DFT results

compound, case, method, remark, result
a-GeS2, "one Kr atom, at one cell's bottleneck, in a ring of 12 Ge and 12 S atoms, centred 2.74 Å from the nearest atom of the undisturbed glass, closest contact Kr to S 3.21 Å, at the transition state", r²SCAN+rVV10, a learned potential made the glass, harmonic wavenumber ν̃ of the highest-frequency guest mode in a rigid glass matrix 100 1/cm; 2nd highest guest harmonic frequency in the frozen-host approximation 70 1/cm
amorphous Zr2Al2O7, "one N2 molecule, at one cell's bottleneck, in a ring of 3 Al, 2 Zr and 5 O atoms, centred 0.52 Å from the nearest atom of the undisturbed glass, closest contact N to O 2.16 Å, at the transition state", r²SCAN+rVV10, "a learned potential made the glass; bonds of the glass change; for the intact gas, which may also react with the glass", harmonic wavenumber ν̃ of the highest-frequency guest mode in a rigid glass matrix 2250 1/cm; 2nd highest guest harmonic frequency in the frozen-host approximation 510 1/cm; 3rd highest harmonic frequency of the guest (host atoms fixed) 460 1/cm; rigid-host harmonic frequency ω of guest mode 4 (in descending order of frequency) 230 1/cm; rigid-host harmonic frequency ω of guest mode 5 (in descending order of frequency) 150 1/cm